Calculated properties

r²SCAN-D4/SMD//B3LYP-D4 run on Si-C bond rupture in the Si(OH)₃-C₆H₅ model cluster by HF₂⁻(aq), representing a pristine or plasma-processed low-k film, extra explicit waters: 3, etchant: 1 M, mechanism: associative (remark: this method missed its lab check) finished: Gibbs energy change ΔG for forming the prereaction complex from the separated reactants at 25 °C = -1.8 kJ/mol, free energy of the Si–F bond-forming transition state TS1 relative to the isolated reactants at 25 °C = 53.5 kJ/mol, free energy of the adduct intermediate relative to the isolated reactants at 25 °C = 28.4 kJ/mol, ΔG‡(TS2) with respect to the separated reactants for Si–C scission with H transfer at 25 °C = 101.1 kJ/mol, Gibbs free energy change from the separated reactants to the product complex at 25 °C = -105.5 kJ/mol
HSE06 hybrid DFT run on sapphire (alumina), lanthanum-zinc pair (La_Al–Zn_Al), most stable geometry for each charge state (remark: not checked against measurements) finished: charge-state -1 relaxation volume, Fermi level pinned to the valence band edge = 22.9 Å3, charge-state -1 relaxation volume, Fermi level pinned to the conduction band edge = 14.7 Å3, ∂E^f/∂ε_biax, (001) plane, tensile ε > 0, q = -1, EF = VBM = -845 meV/%, strain derivative of the defect formation energy for uniaxial stress along [100] (tensile strain positive), charge state -1, EF at the VBM, minimum over defect orientations = -323 meV/%, max. dE_f/dε over orientations (uniaxial stress ∥ [100], tensile ε > 0, q = -1, EF = E_VBM) = -275 meV/%
HSE06 hybrid DFT run on Au on Si's site near the interface of pseudomorphic Si0.75Ge0.25 on Si(001), 2.0 Å into the Si from interface 1, at a site bonded to 4 Si, Fermi level at the VBM of Si0.75Ge0.25, against fcc Au and Si (remark: one site in one model; a hybrid's energy for a metal is a doubtful reference; not checked against measurements) finished: formation energy of the defect with charge q = +2 = 2.28 eV, formation energy of the defect with charge q = +1 = 1.93 eV, formation energy of the defect with charge q = 0 = 1.98 eV, formation energy of the defect with charge q = -1 = 2.34 eV, formation energy of the defect with charge q = -2 = 3.25 eV
harmonic transition-state theory on r²SCAN+rVV10//rev-vdW-DF2 run on Ta(CH₃O)₃(NH)* + CH₃OH* formation from Ta(CH₃OH)(CH₃O)₃(NH)* on the (101̄1) plane of ε-TaN with a terminating N layer (remark: the same calculation in rev-vdW-DF2 missed its lab check on barriers) finished: log10 of the forward rate coefficient in s⁻¹ at 200 °C = 9.2, log10 of the forward rate coefficient in s⁻¹ at 300 °C = 9.9, log10 of the forward rate coefficient in s⁻¹ at 400 °C = 10.4, log10(k_rev/s⁻¹) at 300 °C, per site at unit coverages = 0.9
PBEsol at r²SCAN's lattice run on monoclinic zirconia (P2₁/c), chlorine-hydrogen pair (Cl_O–Hᵢ), charge -1, at a 3-fold site of O, C1 symmetry, local vibrational mode: the 3rd highest of 3 finished: vibrational wavenumber in the harmonic approximation using a cell with 72 sites and a single k point = 854 cm^-1
LAK with a full core hole on r²SCAN geometries run on amorphous indium-gallium oxide (1:5 In:Ga), O atom (neighbours Ga at 1.82 Å (which has 4 O), Ga at 1.86 Å (5 O), Ga at 2.10 Å (5 O); 2.21 Å from the defect) at an O vacancy (charge +2; the missing O was bonded to 3 Ga; nearest metals Ga at 2.0 Å, Ga at 2.0 Å, Ga at 2.3 Å, Ga at 2.8 Å and Ga at 3.0 Å), 1 eV broadening, energies calibrated against the measured ZnO peak (remark: not checked against measurements; a learned potential made the glass) finished: O K-edge σ_abs at peak 1 of 3 = 0.94 Mb, σ_abs at O K-edge peak 2 of 3 = 0.91 Mb, absolute height of the 3rd of 3 oxygen K-edge absorption peaks = 0.48 Mb
transition-state theory on rev-vdW-DF2//r²SCAN+rVV10 run on α-cristobalite SiO2(101) with 4.9 single silanols per nm², reaction Zn-O-H* + GaMe3 → Zn-O-GaMe2* + CH4 (next cycle's ligand exchange; following O-H* + ZnMe2 → O-ZnMe* + CH4 and then O-ZnMe* + H2O → O-Zn(OH)* + CH4; the grafted Zn is bonded to one O and one OH of the surface), 1.63 nm² cell (remark: r2SCAN+rVV10 missed its lab check on barriers; a higher saddle may lie on the way; a lower path may exist) finished: log_10 r for barrier crossing from the gas phase (r in s⁻¹ per unoccupied site, p = 1 Torr, T = 100 °C) = -0.5, log_10 r for barrier crossing from the gas phase (r in s⁻¹ per unoccupied site, p = 1 Torr, T = 200 °C) = -0.3, log_10 r for barrier crossing from the gas phase (r in s⁻¹ per unoccupied site, p = 1 Torr, T = 300 °C) = -0.2, log_10 r for barrier crossing from the gas phase (r in s⁻¹ per unoccupied site, p = 1 Torr, T = 400 °C) = -0.1, common logarithm of the rate coefficient in s⁻¹ for reaction from the adsorbed state at T = 100 °C = 1.0, common logarithm of the rate coefficient in s⁻¹ for reaction from the adsorbed state at T = 200 °C = 3.4
harmonic transition-state theory on rev-vdW-DF2 run on reaction Ru(C6H6)(chd)* → Ru(cyclo[CH2CHCHCHCHCH])(C6H6)* + H* on Ru(10-15) precovered with 5.9 O per nm², 1.69 nm² cell, chd: 1,3-cyclohexadiene (remark: this method missed its lab check on clean surfaces' barriers; the layer rearranges into a higher form than its reference, and a lower one may exist; an adsorbate's ring lies on the surface, and has nearly left its metal; the barrier may be far too high, as the path may not begin at the reactant's lowest pose; the search may have missed a lower arrangement of the layer; the barrier may be too low, as DFT didn't follow the whole path; may be too fast, as any rise to the separated fragments isn't counted) finished: log10 of the forward rate coefficient in s⁻¹ at 200 °C = 9.2, log10 of the forward rate coefficient in s⁻¹ at 300 °C = 10.0, log10 of the forward rate coefficient in s⁻¹ at 400 °C = 10.6
optB88-vdW//rev-vdW-DF2 run on NO adsorbed on Al-terminated D023-ZrAl3(110) (remark: the same calculation in rev-vdW-DF2 missed its lab check; some starts fell apart, so it may be short-lived) finished: ΔE_ads (negative for stable adsorption) = -3.31 eV, ΔE_form with NH₃, H₂O and H₂ gases as the energy reference = 0.79 eV
r²SCAN+rVV10 run on pristine In₀.₅Ga₀.₅As(110), O atom (bonded to H and C) of intact adsorbed HCOOH, adsorbate coverage of 0.69 per nm² (remark: the alloy is an ordered stand-in) finished: d_O-H = 1.00 Å, d_O-C = 1.30 Å, vertical distance above the highest heavy atom of the adsorbate-free surface = 2.3 Å
rev-vdW-DF2 run on clean TiN(100), ordered monolayer of the phosphonic acid C11H25O4P (R-PO(OH)2 → RPO3H* + ½ H2, R = 11-hydroxyundecyl), 4.48 molecules/nm², 2 per cell (remark: this kind of calculation missed its lab check; such tilts were far too large) finished: average inclination of the tails to the substrate normal = 39 deg
r²SCAN+rVV10 run on vitreous Na₂Si₂O₅, reaction Na-O + H2 → Na-H + H-O of one molecule with one Na-O bond, typical site, 2.23 Å Na–O bond between the attacked Na (bonded to 5 O) and the leaving O (bonded to 1 Si and 3 Na, at 97°, 97° and 134° to the bond), encounter complex before reaction (remark: a learned potential made the glass) finished: distance between the attacked Na and the leaving O = 2.22 Å, d(Na–H) between the attacked atom and the attacking atom from the molecule = 2.52 Å, distance between the molecule's attacking and transferred hydrogen atoms = 0.76 Å, distance between the leaving O and the transferred H = 3.12 Å
RPBE//r²SCAN+rVV10 run on S-substituted bixbyite Y₂O₃(111) (4.6 O per nm² replaced by S, starting from the bare surface), reaction O(surface) + H2S(g) → S(surface) + H2O(g), surface area of 1.94 nm² per cell (remark: not checked against measurements; a rebuilt layer, which a real surface needn't reach) finished: cumulative average reaction energy up to this coverage, starting from zero = 0.12 eV, avg. reaction energy, initial coverage 3.1 nm⁻², final coverage as stated = 0.20 eV
HSE06 hybrid DFT run on platinum adatom on free-standing single-layer 1T-HfSe₂ (remark: depends on the cell's size; such values missed their lab check) finished: (-/2-) CTL above the VBM = 1.72 eV, (-/2-) CTL below the CBM = -0.36 eV, Fermi-level position of the -1/-2 charge-state transition, with the vacuum level as zero = -4.42 eV
r2SCAN meta-GGA run on amorphous In-Ga-Zn oxide (In:Ga:Zn = 3:1:1), In atom (bonded to 5 O and 1 H; to 6 O without the defect; 1.98 Å from the defect) at an O vacancy holding one H (charge +1; as H on metal; the missing O was bonded to 3 In; nearest metals In at 2.0 Å, In at 2.1 Å, In at 2.3 Å, Zn at 2.8 Å and Ga at 3.3 Å) (remark: such values missed their lab check, which had only other elements; a learned potential made the glass; includes a lasting rearrangement of the glass) finished: ¹¹⁵In quadrupolar coupling constant C_Q = -187 MHz, EFG tensor asymmetry = 0.81
DD-RSH-CAM run on Al4Sb3As (P-43m), interstitial Ru, an ordered alloy (remark: a lower state may be missing; this method missed its lab check on levels) finished: 300 K emission peak width (FWHM) for capture of a CBM electron by the +1 charge state = 0.21 eV
r²SCAN on HSE06 geometries run on HfZrO₄ (HZO) (Pc), gallium-lanthanum pair (Ga_Hf–La_Hf), polar orthorhombic phase, Hf and Zr in alternate (001) planes, charge -1, spin 1/2, about C1 symmetry, nucleus: O with 2 Hf at 2.07 to 2.12 Å and 1 Zr at 2.15 Å, 2.62 Å from the atom with the most spin (remark: this charge is never the stable one) finished: ¹⁷O quadrupolar coupling constant CQ = 1.38 MHz, atomic spin population (Voronoi partitioning) = 0.050 electrons
r²SCAN+rVV10 run on cluster of 5 Sn atoms on a 1L h-BN sheet, most stable isomer not lying flat on the surface finished: closest Sn···Sn contact within the cluster = 2.81 Å, shortest interatomic distance to N in the surface = 3.46 Å, overall charge state of the cluster from Bader charge analysis = 0.05 e, sum of the Hirshfeld spin moments of the cluster atoms = 0.0 μB, cluster–substrate binding energy excluding the relaxation of the detached cluster (positive = bound) = 0.56 eV
r2SCAN meta-GGA run on amorphous 2:1:1 indium-gallium-zinc oxide, O atom (bonded to 3 In and 1 Zn; to 2 In and 1 Zn without the defect; 2.90 Å from the defect) at interstitial H (charge -1; as H on metal; nearest metals In at 1.8 Å, In at 2.7 Å, Zn at 2.8 Å, Zn at 2.9 Å and Zn at 3.5 Å) (remark: not checked against measurements; a learned potential made the glass; usually not the lowest form at this charge; without the cell's charged background, about 0.2 eV higher per unit of positive charge; with the core hole its sign may differ) finished: initial-state O 1s binding energy relative to the average for oxygen in the defect-free film = -0.10 eV, initial-state ΔBE(O 1s) vs. the same atom without the defect = 0.23 eV
HSE06 ΔSCF run on SiO₂/Si₀.₅Ge₀.₅(001) strained to Si, Si atom (bonded to 1 H at 1.47 Å, 2 O at 1.62 to 1.76 Å and 1 Si at 2.31 Å; bonded to the added H; 0.2 Å into the Si0.5Ge0.5 from the interface) at interstitial H (charge +1; 0.4 Å into the amorphous SiO2 from the interface) in a stack (remark: atoms' shifts narrowly missed their lab check; one small model of the interface; the alloy is an ordered stand-in; includes a wider rearrangement of the stack; the frozen core made Si's shifts 12% too large in test molecules) finished: Si 2p XPS chemical shift relative to the average binding energy inside defect-free Si₀.₅Ge₀.₅ = 2.76 eV
HSE06 hybrid DFT run on amorphous SiO2 on β-Ga2O3(-201), Si atom (bonded to 4 O at 1.57 to 1.79 Å; 3.3 Å from the defect's centre; 3.6 Å into the amorphous SiO2 from the interface) at an O vacancy (charge +2; 1.3 Å into the amorphous SiO2 from the interface) in a stack (remark: one small model of the interface; includes a wider rearrangement of the stack; atoms move off their sites) finished: IAO atomic charge of silicon in the electronic ground state = 1.84 e
LC-ωPBE-D3(BJ)/SMD//B3LYP-D4 with no outer waters run on aqueous conversion of [Co(C6H5N3)(OH)(H2O)4]²⁺ (octahedral, singlet, ligand bound by 1 ring N, protonated at ring N) to [Co(C6H4N3)(H2O)5]²⁺ (octahedral, quintet, ligand bound by 1 ring N), balanced by liquid water; ligand, in any protonation state: benzotriazole (remark: not checked against measurements) finished: standard Gibbs energy difference (products − reactants) at 25 °C = -4.0 kJ/mol
DFT (PBEsol) run on La₂O₃(0001) (hexagonal, hydroxylated, 10.0 OH/nm²), band of the Mo-O stretch of O bonded to La and Mo (one mode per cell) at the reacting site after the step O-H* + MoO2Cl2 → O-MoO2Cl* + HCl, in-plane cell area of 1.2 nm² (remark: such values missed their lab check in r2SCAN+rVV10; one of several forms of this termination; the product may have lower forms) finished: harmonic frequency ω = 867 cm^-1
LAK on r²SCAN geometries run on amorphous gallium-zinc oxide (5:1 Ga:Zn), O atom (bonded to 3 Ga; 2.64 Å from the defect) at interstitial H (charge -1; as H on metal; nearest metals Ga at 1.6 Å, Zn at 1.9 Å, Ga at 3.0 Å, Ga at 3.2 Å and Ga at 3.2 Å) (remark: such values missed their lab check; a learned potential made the glass; usually not the lowest form at this charge) finished: ¹⁷O NMR quadrupolar coupling parameter C_Q = 5.40 MHz